Computed values

formula & symmetry & system & theory & remark & result \\
\hline
tetragonal PrY$_{3}$Zn$_{2}$ & P4/mmm & - & r2SCAN & - & energy of formation -0.26 eV per atom \\
orthorhombic ZrMnIr & Imma & - & r²SCAN, with independent particles & - & film's extinction coefficient k at 193 nm 2.26; film's refractive index n at 193 nm 1.24; thickness for an optical density of 3 at 193 nm 49 nm \\
tetragonal Ca$_{2}$PdGa$_{7}$ & P-4m2 & - & r2SCAN & - & computed band gap 0.00 eV \\
monoclinic CuMo$_{2}$O$_{7}$ & P2/c & - & r²SCAN+U & without LO-TO splitting & top optical phonon 1002 cm⁻¹ \\
LiTiGa6 & P4/mmm & - & phonons alone in r²SCAN, at 300 K & - & mean free path of electrons at 300 K in r2SCAN, with any correction for spin-orbit coupling 8.7 nm; phonon-limited resistivity at 300 K in r2SCAN, with any correction for spin-orbit coupling 20.97 μΩ cm \\
tetragonal Fe$_{6}$Al$_{2}$C & P4/mmm & - & r2SCAN & - & width of the hyperbolic range of photon energy 0.00 eV; chroma C* 5; lightness L* 76; redness a* -1; yellowness b* 5; least plasma energy over polarisations 1.46 eV \\
trigonal Mn$_{2}$TiO$_{6}$ & P-31m & - & HSE06 & - & computed least direct gap 3.04 eV \\
Föppl-structure Li$_{2}$O$_{2}$ & - & - & strained cells' stresses (r²SCAN) & - & longitudinal modulus, as AMSET was given it 158 GPa \\
monoclinic Li$_{2}$MnSnSe$_{4}$ & Pc & - & r2SCAN & - & bulk modulus 33 GPa \\
triclinic SrMgMn(PO$_{4}$)$_{2}$ & P-1 & - & harmonic phonons (r²SCAN+U, with PBEsol+U's Born charges) & - & lowest optical phonon at Γ (negative if imaginary) by r2SCAN+U 54 cm⁻¹; highest phonon at Γ without the LO shift by r2SCAN+U 1148 cm⁻¹; lowest phonon among the waves that double the cell (negative if imaginary) by r2SCAN+U 18 cm⁻¹; most imaginary phonon (negative, or 0 if there is none) by r2SCAN+U 0 cm⁻¹; top of the phonon spectrum by r2SCAN+U 1162 cm⁻¹; mean phonon frequency by r2SCAN+U 454 cm⁻¹ \\
rhombohedral Mg$_{3}$MoO$_{6}$ & R-3 & temperature: 300 & r2SCAN & - & lattice thermal conductivity along c at 300 K by the Boltzmann equation in r2SCAN 3.04 W/(m K) \\
rhombohedral NaSr$_{3}$TaO$_{6}$ & R-3c & - & r²SCAN+rVV10 & - & energy of formation -3.11 eV per atom \\
LuPtP & P-6m2 & - & r2SCAN & - & energy of formation -1.42 eV per atom \\
trigonal CdSb$_{2}$O$_{6}$ & P-31m & - & HSE06 & - & energy of formation -1.39 eV per atom \\
monoclinic Bi$_{3}$SeS$_{3}$ & P2$_{1}$/m & - & r²SCAN+rVV10 & - & contrast of the reflectance between polarisations at 633 nm 13 points; mean ε2 of the transitions between bands from 800 to 2500 nm 7.8; mean absorption of a small sphere in water from 700 to 1350 nm 7.1 μm² per μm³; mean absorption of a small sphere in water from 400 to 700 nm 10.9 μm² per μm³ \\
NiGa5 & I4/mcm & (001) surface, no spin & PBEsol & - & work function 4.63 eV \\